First-principles data

- trigonal S3Se3SiSn2 [P3m1]: rVV10 volume 23.8 Å³/atom
- hexagonal NSnZr2 [P6_3/mmc]: HSE06 density of states within about 0.2 eV of the Fermi level 0.344 states/eV per atom
- monoclinic CuScSe3Zn [Cm]: GGA-PBEsol (remark: doubtful) mean electronic relative permittivity 8.952, long-wavelength refractive index (mean over directions) 2.992
- trigonal Ba3Nb2O9Sr [P-3m1], biaxially strained by -2.4% in the (0001) plane: r²SCAN lattice constant a 5.814 Å, lattice constant c 7.866 Å, density 5.980 g/cm³, mean distance to the nearest neighbour 2.161 Å, shortest distance from Nb to its first shell of neighbours 1.889 Å, longest distance from Nb to its first shell of neighbours 1.889 Å
- tetragonal AgTa2 [P4/nmm]: vdW-DF-cx density of states within about 0.2 eV of the Fermi level 0.648 states/eV per atom
- trigonal AlBNP [P3m1], biaxially strained by -0.75% in the (0001) plane: LDA calculated smallest direct gap 1.416 eV
- tetragonal MgPd3Ti2 [P4/mmm]: r²SCAN resistivity times mean free path, ρλ (along c) 8.713 10⁻¹⁶ Ω m²
- tetragonal Cd2SeTe [P-4m2]: PBE0 calculated band gap 1.75 eV
- tetragonal HgPb2S4Zn [P-42m]: LDA hole mass (harmonic mean over directions) 0.565 m_e
- β-Sn [I41/amd], -1.2% uniaxial strain along [100]: r²SCAN phonon-limited resistivity at 300 K 10.9 μΩ cm; vs observed: unstrained Sn (β (white tin), tetragonal, I41/amd): resistivity 11.5 μΩ cm (293 K)
- orthorhombic CdSe4TeZn4 [Imm2], under 1.5 GPa pressure: MACE-MPA-0+D3(BJ) (machine-learned potential) lowest optical phonon at the zone centre (negative if imaginary) 19.15 cm⁻¹
- tetragonal Ag2AuZr [I-4m2]: r2SCAN+SOC density of states within about 0.2 eV of the Fermi level 0.617 states/eV per atom, mean Fermi velocity 4.223 10⁵ m/s
- trigonal As3Ga6NP2 [P3m1]: GFN1-xTB (tight binding) (remark: without LO-TO splitting) top optical phonon 443 cm-1
- monoclinic Al2B2Ga2P3Sb3 [C2]: GGA-PBEsol (remark: doubtful: the gap is so narrow that the bands may be inverted) mean electron mass 0.28 m_e
- ZnAlAsSe [R3m]: GGA-PBEsol mean electron mass 0.11 m_e
- orthorhombic Pd3Sr2 [Immm]: HSE06 density of states within about 0.2 eV of the Fermi level 0.279 states/eV per atom